{"formula": "O1-cobalt dioxide", "xc": "r2SCAN+U", "density [g/cm³]": 4.80, "energy above competing phases [meV/atom]": 187}
{"formula": "La2Au6Sb3", "sg": "C2/m, monoclinic", "case": "spin-restricted", "xc": "r2SCAN", "density [g/cm³]": 11.20, "cohesive energy [eV/atom]": 3.88, "states at Fermi level [per eV per atom]": 0.27}
{"formula": "CsTiF4", "sg": "P4/nmm", "xc": "r2SCAN+U", "density [g/cm³]": 4.12, "energy above competing phases [meV/atom]": -45}
{"formula": "Sr2PbFeO6", "sg": "I4/m, tetragonal", "xc": "r2SCAN+U", "density [g/cm³]": 6.76, "energy above competing phases [meV/atom]": 61}
{"formula": "Ca3Fe4TiO12", "sg": "Cm, monoclinic", "xc": "r2SCAN", "density [g/cm³]": 4.59, "energy above competing phases [meV/atom]": 82, "cohesive energy [eV/atom]": 5.52, "states at Fermi level [per eV per atom]": 0.08}
{"formula": "Sr2FeOsO6", "sg": "P-1, triclinic", "xc": "r2SCAN", "density [g/cm³]": 6.78, "energy above competing phases [meV/atom]": 58, "cohesive energy [eV/atom]": 5.51}
{"formula": "Zr2V2MnAl", "sg": "Cmcm", "xc": "r2SCAN", "density [g/cm³]": 5.89, "energy above competing phases [meV/atom]": 45, "cohesive energy [eV/atom]": 4.82, "states at Fermi level [per eV per atom]": 0.88}
{"formula": "D019 MoRh3", "sg": "P63/mmc", "xc": "r2SCAN", "density [g/cm³]": 12.00, "energy above competing phases [meV/atom]": -45, "cohesive energy [eV/atom]": 5.75, "states at Fermi level [per eV per atom]": 0.84}
{"formula": "Li5Sn", "sg": "Cmcm, orthorhombic", "xc": "r2SCAN", "density [g/cm³]": 2.40, "energy above competing phases [meV/atom]": 21, "cohesive energy [eV/atom]": 2.18, "states at Fermi level [per eV per atom]": 0.10}
{"formula": "Ca2PaN2", "sg": "P-3m1, trigonal", "xc": "vdW-DF-cx", "density [g/cm³]": 5.88, "states at Fermi level [per eV per atom]": 0.658}
{"formula": "K3AsTe4", "sg": "Pnma, orthorhombic", "xc": "r2SCAN+rVV10", "density [g/cm³]": 3.79, "energy above competing phases [meV/atom]": 53, "cohesive energy [eV/atom]": 2.72}
{"formula": "MnTcBr6", "sg": "R3, rhombohedral", "xc": "r2SCAN", "density [g/cm³]": 4.37, "energy above competing phases [meV/atom]": -25, "cohesive energy [eV/atom]": 3.04}
{"formula": "Cs2AlH3", "sg": "Cmcm", "xc": "r2SCAN", "density [g/cm³]": 3.08, "energy above competing phases [meV/atom]": 17, "cohesive energy [eV/atom]": 2.24}
{"formula": "CrSn2TaO6", "sg": "R3, rhombohedral", "xc": "r2SCAN", "density [g/cm³]": 5.71, "energy above competing phases [meV/atom]": 26, "cohesive energy [eV/atom]": 5.74}
{"formula": "SrHgCdF6", "sg": "P-62c, hexagonal", "xc": "r2SCAN+rVV10", "density [g/cm³]": 7.46, "energy above competing phases [meV/atom]": 4, "cohesive energy [eV/atom]": 3.86}
{"formula": "RbMn2CuP2", "sg": "P4/nmm, tetragonal", "xc": "r2SCAN+rVV10", "density [g/cm³]": 4.66, "cohesive energy [eV/atom]": 3.65}